Calculated properties

## N2SiZn (No. 156)
DFT (PBEsol) results
orientationally averaged effective hole mass (harmonic average): 0.617 m_e
VRH shear modulus G: 94.46 GPa
Young's modulus E in the Hill approximation: 241.9 GPa
c11: 319.6 GPa
c12: 125.5 GPa